Simulation summary

Q: What does CHGNet 0.3.0 (machine-learned potential) give for CdZnTe2 [P-4m2]?
A: The volume per atom is 32.8 Å³ per atom.